Formula & Space group & Theory & Remark & Hole mass (harmonic mean over directions) [m_e] \\
\hline
cubic AlN & F4̄3m & TPSS & doubtful & 0.641 \\